bare θ-TaN(0001), ending in Ta, O atom (bonded to 3 Ta of the surface; one of 4 alike) of reacted RuO4 (split into Ru (on Ta) and 4 × O (on Ta)), θ = 1.12 nm⁻² by PBEsol ΔSCF on r2SCAN+rVV10 geometries (remark: not checked against measurements; the surface is metastable, as it has a lower form; other products may be lower) -> core-level O 1s binding-energy shift (relative to O bonded to Ru in gaseous RuO4, after adding the adsorbate-free surface's work function) -3.54 eV
amorphous ternary oxide containing indium and zinc in a mole ratio of 5 to 1, O atom (of those within 4 Å) whose 1s level changes most at an O vacancy (charge +2) by HSE06 ΔSCF on r2SCAN geometries (remark: not checked against measurements; a learned potential made the glass; without the cell's charged background, about 0.2 eV higher per unit of positive charge; some sites aren't minima in HSE06; some sites include a lasting rearrangement of the glass) -> core-level O 1s binding-energy shift (relative to its element's mean in the defect-free film, mean over the 13 sites where it's bonded to 4 In) 0.47 eV
amorphous ternary oxide containing gallium and zinc in a mole ratio of 5 to 1, O atom (of a hydroxyl; neighbours Ga at 1.89 Å (which has 4 O), Ga at 1.89 Å (3 O); H at 0.973 Å; 0.97 Å from the defect) at an O vacancy holding two H (charge +2; as one H on metal and a hydroxyl; the missing O was bonded to 3 Ga; nearest metals Ga at 1.8 Å, Ga at 2.0 Å, Ga at 2.2 Å, Ga at 3.1 Å and Zn at 3.6 Å) by r2SCAN ΔSCF (remark: a learned potential made the glass; without the cell's charged background, about 0.2 eV higher per unit of positive charge) -> core-level O 1s binding-energy shift (relative to its element's mean in the defect-free film) 2.10 eV
amorphous In-Zn oxide (In:Zn = 1:5), O atom (neighbours Zn at 1.89 Å (which has 4 O), Zn at 1.97 Å (4 O), Zn at 1.98 Å (4 O), Zn at 2.05 Å (4 O)), defect-free, quenched sample 5 by HSE06 ΔSCF on r2SCAN geometries (remark: not checked against measurements; a learned potential made the glass) -> core-level O 1s binding-energy shift (relative to its element's mean in the defect-free film) 0.13 eV
a-InGaZnO (In:Ga:Zn = 3:1:1), O atom (of a hydroxyl; neighbours In at 2.13 Å (which has 5 O), In at 2.16 Å (5 O); H at 0.983 Å; 0.98 Å from the defect) at interstitial H (charge -1; as a hydroxyl; nearest metals In at 2.4 Å, In at 2.7 Å, In at 2.7 Å, In at 3.0 Å and Ga at 3.2 Å) by LAK ΔSCF on r2SCAN geometries (remark: a learned potential made the glass; the structure isn't a minimum in HSE06; it may ionize in a larger cell; metals trap two of the electrons, and in HSE06 such forms are almost never as stable as charge +1; without the cell's charged background, about 0.2 eV higher per unit of positive charge) -> core-level O 1s binding-energy shift (relative to its element's mean in the defect-free film) 1.38 eV
a-InGaZnO (In:Ga:Zn = 2:1:2), O atom (neighbours Ga at 1.81 Å (which has 4 O), Zn at 2.01 Å (3 O), In at 2.43 Å (6 O), In at 2.51 Å (6 O); 3.15 Å from the defect) at an O vacancy (charge 0; the missing O was bonded to 3 In and 1 Zn; nearest metals In at 1.7 Å, Zn at 1.8 Å, In at 2.1 Å, In at 2.6 Å and Zn at 3.5 Å) by LAK ΔSCF on r2SCAN geometries (remark: not checked against measurements; a learned potential made the glass) -> core-level O 1s binding-energy shift (relative to its element's mean in the defect-free film) 0.21 eV
monoclinic HfO2(010) between TiN(001) electrodes with 3.7 more O per nm², O atom (bonded to 1 Si at 1.69 Å and 3 Hf at 2.28 to 2.50 Å; bonded to the added Si; 4.2 Å into the monoclinic HfO2(010) from the electrode's outer plane) at Si on Hf's site (3.6 Å into the monoclinic HfO2(010) from the electrode's outer plane) in a stack by r2SCAN ΔSCF (remark: atoms' shifts narrowly missed their lab check; one small model of the interface; includes a wider rearrangement of the stack; the shift's zero is unsure by a few tenths of an eV) -> core-level O 1s binding-energy shift (relative to the mean line 3 to 5.5 Å from the metal in the monoclinic HfO2(010) without the defect) 0.90 eV
Si-terminated bare CoSi2(111) surface (outermost trilayer Si-Co-Si), O atom (bonded to 2 Si and Co of the surface) of reacted RuO4 (split into O3Ru (on Co and Si) and O (on Co and Si)), θ = 0.91 nm⁻² by PBEsol ΔSCF on r2SCAN+rVV10 geometries (remark: not checked against measurements; other products may be lower) -> core-level O 1s binding-energy shift (relative to O bonded to Ru in gaseous RuO4, after adding the adsorbate-free surface's work function) -3.40 eV
amorphous Si2N2O slab with 1.7 NH2/nm², 3.4 OH/nm² and 3.4 NH/nm² on its surface, O atom (bonded to Si of the surface) of reacted O2 (split into O (on N) and O (on Si)), θ = 0.85 nm⁻² by HSE06 ΔSCF on r2SCAN+rVV10 geometries (remark: not checked against measurements; one small patch, and a learned potential made the glass; the surface is metastable, as it has a lower form; other products may be lower; less sure, as electrons probably drifted into a level that the hole pulls down) -> core-level O 1s binding-energy shift (relative to O bonded to 2 H in gaseous H2O) -5.25 eV
β-Ga2O3, sulfur-for-oxygen substitution (S_O), charge +4, on the O site with 3 Ga at 1.84 to 1.94 Å, atom: O with 1 S at 1.58 Å and 1 Ga at 1.98 Å, 1.6 Å from the defect by r2SCAN ΔSCF (remark: such values missed their lab check; metastable, as the same atoms form a lower defect) -> core-level O 1s binding-energy shift (relative to the same site in the perfect crystal) 3.60 eV, core-level O 1s binding-energy shift (relative to the mean over O's sites in the perfect crystal) 3.38 eV, initial-state part of the O 1s shift (relative to the same site in the perfect crystal) 3.64 eV, final-state (screening) part of the O 1s shift (relative to the same site in the perfect crystal) -0.04 eV
orthorhombic Hf0.5Zr0.5O2(100) on amorphous SiO2, O atom (bonded to 1 Si at 1.60 Å and 1 Hf at 2.05 Å with an angle of 99°; 4.5 Å from the defect's centre; 0.9 Å into the amorphous SiO2 from the interface) at an O vacancy (charge -2; 0.4 Å into the orthorhombic Hf0.5Zr0.5O2 from the interface) in a stack by PBEsol ΔSCF on HSE06 geometries (remark: atoms' shifts narrowly missed their lab check; one small model of the interface; the alloy is an ordered stand-in; includes this model's interface dipole) -> core-level O 1s binding-energy shift (relative to the mean line inside the orthorhombic Hf0.5Zr0.5O2 without the defect) -0.80 eV, initial-state part of the O 1s shift (relative to the mean line inside the orthorhombic Hf0.5Zr0.5O2 without the defect) -1.60 eV, final-state (screening) part of the O 1s shift (relative to the mean line inside the orthorhombic Hf0.5Zr0.5O2 without the defect) 0.80 eV
AlN, yttrium–oxygen complex (Y_Al–O_N), charge +1, atom: O with 3 Al at 1.89 to 1.92 Å and 1 Y at 2.19 Å, part of the defect by r2SCAN ΔSCF (remark: such values missed their lab check) -> core-level O 1s binding-energy shift (relative to O on N's site at charge +1) -0.41 eV, initial-state part of the O 1s shift (relative to O on N's site at charge +1) -0.48 eV, final-state (screening) part of the O 1s shift (relative to O on N's site at charge +1) 0.07 eV
a-InGaZnO (In:Ga:Zn = 2:1:3), O atom (neighbours Ga at 1.91 Å (which has 4 O), Zn at 2.02 Å (4 O), Zn at 2.07 Å (4 O), In at 2.21 Å (6 O)), defect-free, melt-quenched sample 3 by r2SCAN ΔSCF (remark: not checked against measurements; a learned potential made the glass) -> core-level O 1s binding-energy shift (relative to its element's mean in the defect-free film) 0.17 eV
a-InGaZnO (In:Ga:Zn = 3:2:1), hydroxyl's O at an O vacancy holding two H (charge +2) by r2SCAN ΔSCF (remark: a learned potential made the glass; without the cell's charged background, about 0.2 eV higher per unit of positive charge) -> core-level O 1s binding-energy shift (relative to its element's mean in the defect-free film, mean over 8 sites) 1.66 eV, core-level O 1s binding-energy shift (relative to its element's mean in the defect-free film, lowest of 8 sites) 1.00 eV, core-level O 1s binding-energy shift (relative to its element's mean in the defect-free film, highest of 8 sites) 1.99 eV, core-level O 1s binding-energy shift (relative to its element's mean in the defect-free film, mean over the 3 sites where it's bonded to 2 In and 1 Ga) 1.60 eV, core-level O 1s binding-energy shift (relative to its element's mean in the defect-free film, mean over the 4 sites where it's bonded to 1 In and 1 Ga) 1.86 eV
bilayer of a-Al2O3 on top of a-InGa3Zn2O8, O atom (bonded to 3 Al at 1.75 to 1.96 Å; 2.3 Å from the defect's centre; 5.4 Å into the amorphous Al2O3 from the other interface) at an O vacancy (charge +2; 5.2 Å into the amorphous Al2O3 from the interface) in a stack by PBEsol ΔSCF on HSE06 geometries (remark: atoms' shifts narrowly missed their lab check; one small model of the interface) -> core-level O 1s binding-energy shift (relative to the same atom without the defect) 0.86 eV, initial-state part of the O 1s shift (relative to the same atom without the defect) 0.97 eV, final-state (screening) part of the O 1s shift (relative to the same atom without the defect) -0.11 eV
bilayer of a-Al2O3 on top of a-SiO2, O atom (bonded to 3 Al at 1.77 to 1.86 Å; 2.4 Å from the defect's centre; 2.9 Å into the amorphous Al2O3 from the interface) at an O vacancy (charge -2; 5.2 Å into the amorphous Al2O3 from the interface) in a stack by PBEsol ΔSCF on HSE06 geometries (remark: atoms' shifts narrowly missed their lab check; one small model of the interface) -> core-level O 1s binding-energy shift (relative to the same atom without the defect) -0.80 eV, initial-state part of the O 1s shift (relative to the same atom without the defect) -0.61 eV, final-state (screening) part of the O 1s shift (relative to the same atom without the defect) -0.19 eV